Computed values

When an ordered monolayer of the phosphonic acid C18H39O3P (R-PO(OH)2 → RPO3H* + ½ H2, R = octadecyl) on bare CoSi2(111), ending in a Si-Co-Si trilayer (molecules packed at 4.1 per nm², 2 to a cell) is calculated with optB88-vdW on rev-vdW-DF2 geometries (remark: not checked against measurements; noisy by about 0.05 eV), the φ (uncoated substrate) is 5.32 eV.

When an ordered monolayer of the carboxylic acid C3H6O2 (R-COOH → RCOO* + ½ H2, R = ethyl) on clean iridium (111) surface (molecules packed at 3.93 per nm², 1 to a cell) is calculated with optB88-vdW on rev-vdW-DF2 geometries (remark: not checked against measurements; noisy by about 0.05 eV), the φ (uncoated substrate) is 5.77 eV.

When an ordered monolayer of the carboxylic acid C11H5F17O2 (R-COOH → RCOO* + ½ H2, R = 1H,1H,2H,2H-perfluorodecyl) on uncoated θ-TaN(0001) whose outermost layer is Ta (molecules packed at 3.84 per nm², 2 to a cell) is calculated with r2SCAN+rVV10 on rev-vdW-DF2 geometries (remark: not checked against measurements), the φ (uncoated substrate) is 5.24 eV.

When an ordered monolayer of the amine C6H7N (R-NH2 → RNH2*, R = phenyl) on bare Au(111) (3.43 molecules per nm², 1 per cell) is calculated with optB88-vdW on rev-vdW-DF2 geometries (remark: not checked against measurements; noisy by about 0.05 eV; without the herringbone reconstruction), the φ (uncoated substrate) is 5.49 eV.

We ran optB88-vdW on rev-vdW-DF2 geometries on an ordered monolayer of the phosphonic acid C12H27O3P (R-PO(OH)2 → RPO3H* + ½ H2, R = dodecyl) on bare Pt(111) (3.75 molecules per nm², 1 per cell) (remark: not checked against measurements; noisy by about 0.05 eV) and found that its φ (uncoated substrate) is 6.00 eV.

We ran optB88-vdW on rev-vdW-DF2 geometries on an ordered monolayer of the phosphonic acid C11H26NO3P (R-PO(OH)2 → RPO3H* + ½ H2, R = 11-aminoundecyl) on bare Ag(111) (3.47 molecules per nm², 1 per cell) (remark: not checked against measurements; noisy by about 0.05 eV) and found that its φ (uncoated substrate) is 4.82 eV.

We ran r2SCAN+rVV10 on rev-vdW-DF2 geometries on an ordered monolayer of the phosphonic acid C10H6F17O3P (R-PO(OH)2 → RPO3H* + ½ H2, R = 1H,1H,2H,2H-perfluorodecyl) on clean aluminum (111) surface (molecules packed at 3.63 per nm², 1 to a cell) (remark: not checked against measurements) and found that its φ (uncoated substrate) is 4.17 eV.

When an ordered monolayer of the thiol C6HF5S (R-SH → RS* + ½ H2, R = pentafluorophenyl) on bare W(110) (3.54 molecules per nm², 2 per cell) is calculated with BEEF-vdW on rev-vdW-DF2 geometries (remark: not checked against measurements), the φ (uncoated substrate) is 5.05 eV.

We ran BEEF-vdW on rev-vdW-DF2 geometries on an ordered monolayer of the thiol C7H8S (R-SH → RS* + ½ H2, R = benzyl) on bare RuAl(110) (3.19 molecules per nm², 2 per cell) (remark: not checked against measurements; r2SCAN+rVV10's magnetism here may be an artefact) and found that its φ (uncoated substrate) is 4.91 eV.

We ran BEEF-vdW on rev-vdW-DF2 geometries on an ordered monolayer of C6H6O (R-OH → RO* + ½ H2, R = phenyl) on clean ruthenium (0001) surface (molecules packed at 3.17 per nm², 1 to a cell) (remark: not checked against measurements) and found that its φ (uncoated substrate) is 5.23 eV.

We ran optB88-vdW on rev-vdW-DF2 geometries on an ordered monolayer of the thiol C4H10S (R-SH → RS* + H*, R = butyl, H* on a surface anion) on pristine (110) face of RuO2 (molecules packed at 3.4 per nm², 2 to a cell) (remark: not checked against measurements; r2SCAN+rVV10's magnetism here may be an artefact; noisy by about 0.05 eV) and found that its φ (uncoated substrate) is 5.75 eV.

We ran rev-vdW-DF2 on an ordered monolayer of the carboxylic acid C7H5F9O2 (R-COOH → RCOO* + ½ H2, R = 1H,1H,2H,2H-perfluorohexyl) on clean molybdenum (110) surface (molecules packed at 3.58 per nm², 1 to a cell) (remark: not checked against measurements) and found that its φ (uncoated substrate) is 4.86 eV.

When an ordered monolayer of the phosphonic acid C11H25O3P (R-PO(OH)2 → RPO3H* + ½ H2, R = undecyl) on clean tantalum (110) surface (molecules packed at 3.72 per nm², 2 to a cell) is calculated with optB88-vdW on rev-vdW-DF2 geometries (remark: not checked against measurements; noisy by about 0.05 eV), the φ (uncoated substrate) is 4.98 eV.

When an ordered monolayer of the amine C12H27N (R-NH2 → RNH2*, R = dodecyl) on bare WC(0001), ending in W (4.55 molecules per nm², 1 per cell) is calculated with optB88-vdW on rev-vdW-DF2 geometries (remark: not checked against measurements; noisy by about 0.05 eV), the φ (uncoated substrate) is 5.07 eV.